Calculated properties

| Formula | Space group | Case | Method | Remark | Result |
|---|---|---|---|---|---|
| amorphous Ga-Zn oxide (Ga:Zn = 5:1) | - | Ga atom (bonded to 4 O; 2.34 Å from the defect) at interstitial H (charge -1; as a hydroxyl; nearest metals Ga at 2.3 Å, Ga at 2.4 Å, Ga at 2.6 Å, Zn at 2.7 Å and Ga at 3.1 Å) | r²SCAN | such values missed their lab check; a learned potential made the glass; metals trap two of the electrons | ⁷¹Ga NMR quadrupolar coupling parameter C_Q 16.9 MHz; EFG asymmetry parameter η 0.48 |
| gallium zinc oxide (amorphous, 1 Ga per 1 Zn) | - | O atom (neighbours Ga at 1.85 Å (which has 4 O), Ga at 1.85 Å (4 O), Zn at 2.21 Å (4 O), Zn at 2.36 Å (5 O)), quenched sample no. 4, free of defects, convolved with a 1 eV broadening function, energies calibrated on the observed peak of ZnO | r2SCAN with a full core hole | such values missed their lab check; a learned potential made the glass | onset energy of the oxygen K-edge NEXAFS spectrum at the 0.25 Mb level 532.45 eV; absorption-weighted mean photon energy ⟨E⟩ at the O K edge from 528 to 548 eV 538.66 eV; energy position of peak 1 of 6 in the O K-edge X-ray absorption near-edge structure 533.9 eV; E_peak (O K-edge XAS, 2nd of 6 peaks) 535.3 eV; energy position of peak 3 of 6 in the O K-edge absorption spectrum 536.9 eV; energy of the 4th of 6 peaks in the oxygen K-edge X-ray absorption spectrum 538.4 eV |
| a 5-atom Re cluster on bare AlN(10-10) | - | lowest heaped or upright form | r2SCAN+rVV10 | - | closest Re···Re contact within the cluster 2.26 Å; shortest distance to a surface N atom 2.17 Å; cluster charge by Bader (QTAIM) partitioning 0.14 e; Hirshfeld-partitioned net spin moment on the supported cluster 0.1 Bohr magnetons; cluster–substrate binding energy excluding the relaxation of the detached cluster (positive = bound) 9.51 eV |
| GaN | - | defect pair of Fe incorporated on the Ga sublattice and Ge incorporated on the Ga sublattice (Fe_Ga–Ge_Ga), charge +1, spin 5/2, about Cs symmetry, nucleus: Ga with 4 N at 1.94 to 1.95 Å, 3.18 Å from the atom with the most spin, mean of 2 alike | HSE06 | the isotropic part lacks core polarization | ⁶⁹Ga principal hyperfine coupling constant (smallest in magnitude) 4.03 MHz; ⁶⁹Ga A-tensor eigenvalue of intermediate magnitude 4.82 MHz; ⁶⁹Ga A-tensor eigenvalue of largest magnitude 7.38 MHz |
| reaction TiCp2* → Ti(Cp)* + (Cp)* on Si/Ti-terminated C54-TiSi2(131) (axes a < b < c) | - | - | RPBE//rev-vdW-DF2 | this method puts whole depositions too far uphill; an adsorbate's ring lies on the surface, and has nearly left its metal | ΔrE for separately adsorbed species -0.41 eV |
| short-circuited Mo(110)/wurtzite Al0.67Sc0.33N(0001)/Mo(110) capacitor | - | 8 cation planes thick, ordered alloy with zigzag chains of the rarer cation, bcc Mo strained to fit the film, abrupt single-domain model, with Al in place of all the outermost cations at its top interface, polarized away from the top interface, at the interface that the polarization points toward | r2SCAN+rVV10 | not checked against measurements | 2D density of Sc(film)···Mo(electrode) close contacts 16.9 per nm²; shortest distance from a film scandium atom to an electrode molybdenum atom 2.79 Å; ⟨d⟩ of Sc(film)–Mo(electrode) contacts 3.46 Å |
| reaction SiHCl3* → SiCl3* + H* on Si-terminated NiSi2(111) precovered with 7.8 CO per nm² | - | cell cross-section 1.15 nm^2 | RPBE//rev-vdW-DF2 | the layer has a lower arrangement that the search missed; counts from the reactant's rearranged layer; the top may be too high, as its layer is in a higher form than the reactant's; the layer is metastable; only an estimate, as no saddle converged; it binds differently on the clean surface | change in transition-state energy from the clean surface, with both energies relative to the gas 0.34 eV |
| AbC BcA-stacked ZrSSe/PtSe2 heterobilayer with ZrSSe on top, ordered Se-Zr-S from the bottom | - | stacking listed bottom to top, anions in uppercase, layers strained to a common in-plane lattice constant | rev-vdW-DF2 | not checked against measurements | energy of the valence band top measured from the vacuum level above -5.775 eV; conduction band edge with respect to the vacuum level above the slab -5.342 eV |
| alpha-Al2O3 | R-3c | F on O's site next to Zr on Al's site, charge -1, spin 1/2, about C1 symmetry, nucleus: Zr with 5 O at 2.06 to 2.37 Å and 1 F at 2.11 Å, part of the defect and with the most spin | HSE06 | - | net unpaired spin inside the atomic Voronoi polyhedron 0.587 electrons; l = 0 projected spin population in the atom's PAW sphere 0.048 electrons; p-orbital spin population in the atom's PAW sphere 0.004 electrons; Nd↑ − Nd↓ in the atom's PAW sphere 0.409 electrons; f-projected spin magnetization within the atom's PAW sphere 0.001 electrons |
| GaAs | - | Ti incorporated on the Ga sublattice (Ti_Ga), q = -1, S = 2/2, without phonon–carrier scattering, n_def = 1×10²⁰ cm⁻³ | PBEsol (partly with r2SCAN force constants) + T-matrix and Boltzmann transport | the same calculation in r2SCAN missed its lab check on dopants that give free carriers; the defect's scattering is probably a little low; leaves out scattering by the defect's spin or reorientation; from a small supercell, whose images affect the defect strongly; the force constants are rough; sensitive to a small gap between the defect's levels | LTC at 300 K with a 20 nm boundary MFP 5.06 W/m·K; LTC at 300 K with a 100 nm boundary MFP 9.49 W/m·K; LTC at 300 K with a 1000 nm boundary MFP 15.7 W/m·K |
| gas-phase reaction Rh(iPr-amd)(chd) + NH3 → Rh(NH2)(chd) + HiPr-amd | - | chd: 1,3-cyclohexadiene, iPr-amd: N,N'-diisopropylacetamidinato | transition-state theory on r2SCAN-D4//PBE0-D3(BJ) | not checked against measurements; the saddle lies below the separated products; the barrier from the reactants' complex may be much higher | log10 k_eff (s⁻¹) per molecule at 100 Pa co-reactant pressure and 200 °C -1.8; log10 k_eff (s⁻¹) per molecule at 100 Pa co-reactant pressure and 300 °C 0.3; log10 k_eff (s⁻¹) per molecule at 100 Pa co-reactant pressure and 400 °C 1.7 |
| gaseous GaH3(OMe2) | - | name: (dimethyl ether)trihydridogallium | G0W0@ωB97X-D3(BJ)//ωB97X-D3(BJ) | not checked against measurements | IE of occupied level 2, numbered from the top with degenerate levels merged 11.8 eV; IE of occupied level 3, numbered from the top with degenerate levels merged 13.2 eV; IE of occupied level 4, numbered from the top with degenerate levels merged 14.6 eV; IE of occupied level 5, numbered from the top with degenerate levels merged 14.7 eV; IE of occupied level 6, numbered from the top with degenerate levels merged 15.2 eV; IE of occupied level 7, numbered from the top with degenerate levels merged 17.4 eV |